First-principles data

Crystal	Case	Theory	Remark	Result
SiH2(NMe2)2 adsorbed on α-cristobalite SiO2(101) with 4.9 single silanols per nm²	coverage 0.61 per nm², intact	rev-vdW-DF2//r²SCAN+rVV10	the same calculation in r2SCAN+rVV10 missed its lab check	binding energy to the surface (negative if bound) -0.88 eV
SiH3(NEt2) adsorbed on Si(100)-(2×1), with one Cl on each dimer atom	adsorbed without dissociation, 0.85/nm²	HSE06-D3//r²SCAN+rVV10	not checked against measurements	binding energy to the surface (negative if bound) -0.42 eV
HexSH adsorbed on hydroxylated monoclinic HfO2(-111), with 2.3 terminal OH and 2.3 bridging OH per nm²	coverage 0.76 per nm², intact	ωB97M-V//r²SCAN+rVV10	not checked against measurements	binding energy to the surface (negative if bound) -1.48 eV
CO on p(2×2)-O/Ru(0001), 0.25 ML O in hcp hollows	adsorbed without dissociation, 0.99/nm²	rev-vdW-DF2	not checked against measurements	binding energy to the surface (negative if bound) -2.02 eV
AlMeCl2 adsorbed on hydroxylated α-Al2O3(0001), with 15.3 bridging OH per nm²	adsorbed without dissociation, 0.73/nm²	HSE06-D3//r²SCAN+rVV10	not checked against measurements; counts from the monomer, though the vapour can be largely dimers	binding energy to the surface (negative if bound) -2.40 eV
CO on F-terminated monoclinic ZrO₂(1̄11), 18.0 F per nm²	adsorbed without dissociation, 0.75/nm²	HSE06-D3//r²SCAN+rVV10	not checked against measurements; the surface is metastable, as it has a lower form	binding energy to the surface (negative if bound) -0.37 eV
EtSH adsorbed on β-Si3N4(0001) with 6.0 NH2 and 6.0 NH per nm²	coverage 0.67 per nm², intact	CCSD(T)-corrected RPA+rSE//r²SCAN+rVV10	not checked against measurements	binding energy to the surface (negative if bound) -0.37 eV
AlMe3 adsorbed on hydroxylated wurtzite ZnO(10-10), with 3.0 terminal OH, 3.0 bridging OH and 3.0 H2O per nm²	coverage 0.75 per nm², intact	ωB97M-V//r²SCAN+rVV10	not checked against measurements; counts from the monomer, though the vapour can be largely dimers; a bond of the surface opens	binding energy to the surface (negative if bound) -1.59 eV
Co(CO)₃(NO) on clean C54-TiSi₂(001)	adsorbed without dissociation, 0.64/nm²	r²SCAN+rVV10	not checked against measurements; partly dissociated, with a bond stretched by over 18%; the thin slab distorts; the surface is metastable, as it has a lower form; at best metastable, as a reacted form is lower in r2SCAN+rVV10	binding energy to the surface (negative if bound) -4.30 eV
NH₃ on a (2×2)-O overlayer at fcc hollows on Pt(111), θ_O = 1/4 ML	adsorbed without dissociation, 0.94/nm²	vdW-DF2	not checked against measurements	binding energy to the surface (negative if bound) -0.93 eV
benzotriazole adsorbed on bare NiSi(010), in the setting Pnma, whose b is the shortest axis	adsorbed without dissociation, 0.89/nm²	vdW-DF2	not checked against measurements; the thin slab distorts; the surface is metastable, as it has a lower form	binding energy to the surface (negative if bound) -0.85 eV
Hf(NMe2)4 adsorbed on bare MgO(100)	coverage 0.71 per nm², intact	rev-vdW-DF2//r²SCAN+rVV10	not checked against measurements	binding energy to the surface (negative if bound) -1.40 eV
atomic Br adsorbed on Si-terminated ZrSi2(021) (axes c < a < b)	-	optB88-vdW//rev-vdW-DF2	the same calculation in rev-vdW-DF2 missed its lab check	ΔE_ads (negative for stable adsorption) -3.44 eV; formation energy relative to HBr(g) and H₂(g) -1.82 eV
N₂H₄ on Ta-ended bare θ-TaN(0001)	adsorbed without dissociation, 1.12/nm²	vdW-DF2	the same calculation in r2SCAN+rVV10 missed its lab check; the surface is metastable, as it has a lower form; at best metastable, as a reacted form is lower in r2SCAN+rVV10	binding energy to the surface (negative if bound) -1.41 eV
O₂ adsorbate on Rh(111) precovered with ethylcyclopentadienyl at an areal density of 1.9 nm⁻²	supercell area of 1.57 nm²	optB88-vdW//rev-vdW-DF2	the same calculation in rev-vdW-DF2 missed its lab check on clean surfaces	ΔE_ads (negative for stable adsorption) -2.03 eV
HfCl₄ on clean GaP(110)	adsorbed without dissociation, 0.80/nm²	HSE06-D3//r²SCAN+rVV10	the same calculation in r2SCAN+rVV10 missed its lab check	binding energy to the surface (negative if bound) -1.81 eV
1,2,4-triazole adsorbed on TiN(111), with a full layer of O in the places of the next N	adsorbed without dissociation, 1.08/nm²	r²SCAN+rVV10	not checked against measurements; an idealized termination; a bond of the surface opens	binding energy to the surface (negative if bound) -0.79 eV
NO on a (2×1)-O overlayer at threefold hollows on Mo(110), θ_O = 1/2 ML	adsorbed without dissociation, 0.89/nm²	r²SCAN+rVV10	not checked against measurements; a bond of the surface opens	binding energy to the surface (negative if bound) -3.06 eV
SiCl₂ adsorbate on a hydroxylated TiO₂(001) anatase surface with a terminal OH coverage of 4.7 per nm²	adsorbed without dissociation, 0.78/nm²	rev-vdW-DF2//r²SCAN+rVV10	not checked against measurements; the gap nearly closes, so it's sensitive to the cell and method; the real surface's reconstruction is left out; a bond of the surface opens	binding energy to the surface (negative if bound) -2.92 eV
Ir(MeCp)(chd) adsorbed on Ir(111) precovered with 5.6 CO per nm²	1.61 nm² cell, chd: 1,3-cyclohexadiene	optB88-vdW//rev-vdW-DF2	the same calculation in rev-vdW-DF2 missed its lab check on clean surfaces; includes a transfer of charge that depends on the cell, and is probably overstated	ΔE_ads (negative for stable adsorption) -1.23 eV
ZrCp2Cl2 adsorbed on bare Cu(111)	coverage 1.14 per nm², intact	r²SCAN+rVV10	this method missed its lab check	binding energy to the surface (negative if bound) -1.16 eV
chlorine adatom on hydrogen-terminated germanium (100)-(2×1) with one hydrogen atom on each dimer atom	coverage of 0.78 × 10¹⁴ cm⁻²	r²SCAN+rVV10	not checked against measurements; a self-trapped state could be lower; the gap nearly closes, so it's sensitive to the cell and method	binding energy to the surface (negative if bound) -1.76 eV; binding energy relative to ½ Cl₂ (negative = more stable than ½ Cl₂) -0.45 eV
Si(OEt)4 adsorbed on a free monolayer of MoS2	coverage 0.72 per nm², intact	r²SCAN+rVV10	not checked against measurements	binding energy to the surface (negative if bound) -0.72 eV
SiCl₄ on H-terminated diamond(100)-(2×1), one H per dimer atom	adsorbed without dissociation, 0.99/nm²	CCSD(T)-corrected RPA+rSE//r²SCAN+rVV10	not checked against measurements; the cluster correction is less sure than usual	binding energy to the surface (negative if bound) -0.32 eV
MoOCl₄ precursor or reactant on an unpassivated α-MoO₃(010) surface	adsorbed without dissociation, 0.77/nm²	r²SCAN+rVV10	not checked against measurements	binding energy to the surface (negative if bound) -0.75 eV
SiH₄ adsorbed on AlN(0001) with NH₂ on 3/4 of the top Al atoms and NH₃ on the remaining 1/4	adsorbed without dissociation, 1.00/nm²	ωB97M-V//r²SCAN+rVV10	not checked against measurements; the slab has an unscreened polarization field	binding energy to the surface (negative if bound) -0.26 eV
C₂H₆ adsorbate on NbSi₂(101̄2), Si-terminated	-	optB88-vdW//rev-vdW-DF2	the same calculation in rev-vdW-DF2 missed its lab check	ΔE_ads (negative for stable adsorption) -0.29 eV; formation energy relative to CH₄(g) and H₂(g) 0.43 eV
SiCl4 adsorbed on Si-terminated HfSi(210) (axes b < c < a)	-	r²SCAN+rVV10//rev-vdW-DF2	the same calculation in rev-vdW-DF2 missed its lab check	ΔE_ads (negative for stable adsorption) -0.68 eV; formation energy taking HCl(g), SiH₄(g) and H₂(g) as reference states -4.00 eV
PF3 adsorbed on Si-terminated PtSi(011) (axes b < a < c)	-	RPBE//rev-vdW-DF2	the same calculation in rev-vdW-DF2 missed its lab check	ΔE_ads (negative for stable adsorption) 0.21 eV; formation energy taking HF(g), PH₃(g) and H₂(g) as reference states -0.80 eV